Calculated properties

crystal & symmetry & functional & formation energy per atom [eV/atom] \\
\hline
cubic Pb$_{31}$SnSe$_{32}$ & Pm$\bar{3}$m, cubic & r2SCAN+rVV10 & -0.66 \\
rhombohedral Zr$_{2}$Te$_{3}$ & R$\bar{3}$, rhombohedral & r2SCAN+rVV10 & -1.08 \\
rhombohedral YBiTe$_{3}$ & R3m, rhombohedral & rev-vdW-DF2 & -0.81 \\
V2SiC & P63/mmc & DFT-r2SCAN & -0.59 \\